Computed values

compound, symmetry, system, functional, remark, result
alpha-molybdenum digermanide(001) surface, -, 12.8 Å film, PBEsol, -, DOS near EF (about ±0.2 eV) 0.373 states/eV per atom
Cu3Al, Pmmn, -, r2SCAN, -, DOS near EF (about ±0.2 eV) 0.310 states/eV per atom
Sn₃CGe₂, No. 156, -, r2SCAN, doubtful, DOS near EF (about ±0.2 eV) 0.098 states/eV per atom
Hf2TiC2O, I4/mmm, "(110) surface, 4.5 Å film", PBEsol, -, DOS near EF (about ±0.2 eV) 0.420 states/eV per atom
NaCl-type lutetium monoselenide(110) surface, -, 9.8 Å film, PBEsol, -, DOS near EF (about ±0.2 eV) 0.703 states/eV per atom
GeSi₄C(112̄0) surface, No. 156, 5.5 Å film, PBE, -, DOS near EF (about ±0.2 eV) 0.303 states/eV per atom
ScZn3, P63/mmc, -, PBE, -, DOS near EF (about ±0.2 eV) 0.510 states/eV per atom
CoNiB(010) surface, No. 46, 9.8 Å film, r2SCAN, -, DOS near EF (about ±0.2 eV) 0.600 states/eV per atom; spin polarisation of the electronic states near the Fermi level -51.14 %; largest atomic spin magnetic moment 1.650 Bohr magnetons